* (101)-oriented alpha-cristobalite SiO2 with 4.9 Q3 Si-OH surface sites per nm², band of the scissor of CH2 bonded to two C (one mode per cell) at the reacting site before the step O-Ru(EtCp)* + N2H4 → O-Ru(NHNH2)* + EtCpH (earlier: Ru(EtCp)(dmpd) binds at O-H and loses dmpd as Hdmpd; dmpd = 2,4-dimethylpentadienyl), slab model with a cell area of 1.6 nm²: GGA-PBEsol (remark: not checked against measurements; another conformer than in r2SCAN+rVV10) infrared intensity (per cell, field normal to the surface) 0.6 km/mol